First-principles data

| Compound | Space group | System | Method | Result |
|---|---|---|---|---|
| ScBN<sub>2</sub> | Cm | with the lattice vectors of AlBN<sub>2</sub> | r²SCAN | density of states within about 0.4 eV of the Fermi level 0.171 states/eV per atom |
| Ge<sub>3</sub>N<sub>4</sub> | I-43d | - | HSE06 | calculated band gap 3.07 eV |